Q: What does HSE give for a neutral N vacancy in Ta4NbVN6 (P-6) (36-atom cell)?
A: The density of states within about 0.4 eV of the Fermi level is 0.123 states/eV per atom, the spin polarisation near the Fermi level is 23.07 %, the net spin moment of the cell is 1.608 μB and the largest spin moment on one atom is 1.182 μB.

Task: estimate the r²SCAN result for a neutral Pd vacancy (site 3 of 5) in MgSc₃Pd₁₂ (P4/mmm) (32-atom cell).
Answer: density of states within about 0.4 eV of the Fermi level 0.667 states/eV per atom

Q: What does rev-vdW-DF2 give for an As dopant on a N site in anti-NiAs-type NbN (1 in 18)?
A: The density of states within about 0.4 eV of the Fermi level is 0.243 states/eV per atom.

Task: estimate the GGA-PBEsol result for V₂Cr₃MoMn₆ (I4mm).
Answer: density of states within about 0.4 eV of the Fermi level 1.256 states/eV per atom and energy of mixing from VCr2Mn3 and VMo2Mn3 in the P4/mmm structure 8.512 meV/atom

Q: What does LDA give for a Fe dopant on a vanadium site in 1T-VS₂ (25% Fe)?
A: The density of states within about 0.4 eV of the Fermi level is 0.515 states/eV per atom, the net spin moment of the cell is 0.000 μB and the largest spin moment on one atom is 0.000 μB.

Q: What does r²SCAN+rVV10 give for a neutral Al antisite on the Co site in Rh₂CoAl₄ (P4/mmm) (28-atom cell)?
A: The density of states within about 0.4 eV of the Fermi level is 0.314 states/eV per atom, the spin polarisation near the Fermi level is 12.05 %, the net spin moment of the cell is 1.74 μB and the largest spin moment on one atom is 1.057 μB.

Task: estimate the GFN1-xTB (tight binding) result for 1T-NbSe2 (P-3m1).
Answer: density of states within about 0.4 eV of the Fermi level 1.036 states/eV per atom

Q: What does MGGAC give for a neutral Zn vacancy (site 1 of 2) in Pd₁₂Zn₃Bi (P4/mmm) (32-atom cell)?
A: The density of states within about 0.4 eV of the Fermi level is 0.730 states/eV per atom.

Q: What does HISS give for a Cu dopant on a Cr site in La₂Cr₂C₃ (C2/m) (1 in 8)?
A: The density of states within about 0.4 eV of the Fermi level is 0.361 states/eV per atom.

Q: What does HSEsol give for an Ir dopant on a Ru site in CaRuGa₂ (R-3m) (1 in 8)?
A: The density of states within about 0.4 eV of the Fermi level is 0.368 states/eV per atom.

Task: estimate the LDA result for a Pd dopant on a Ge site in Hf₂Ge (I4/mcm) (12.5% Pd).
Answer: density of states within about 0.4 eV of the Fermi level 0.619 states/eV per atom

Q: What does MS-B86bl give for NbMo₃W₂CN₅ (Pm)?
A: The density of states within about 0.4 eV of the Fermi level is 0.415 states/eV per atom.

Q: What does r²SCAN give for ordered Ta₀.₅Nb₀.₅Co₄Al (P3m1)?
A: The density of states within about 0.4 eV of the Fermi level is 0.969 states/eV per atom, the spin polarisation near the Fermi level is -36.78 % and the largest spin moment on one atom is 1.833 μB.

Task: estimate the MS1 result for a W dopant on an In site in A15 Nb₃In (1 in 8).
Answer: density of states within about 0.4 eV of the Fermi level 1.119 states/eV per atom

Q: What does r²SCAN+rVV10 give for a Pb dopant on a Mg site (site 4 of 4) in Ca₃Mg₇Ag₄ (C2/m) (1 in 21)?
A: The density of states within about 0.4 eV of the Fermi level is 0.481 states/eV per atom.

Task: estimate the GGA-PBEsol result for CaAlSi (I41md).
Answer: density of states within about 0.4 eV of the Fermi level 0.374 states/eV per atom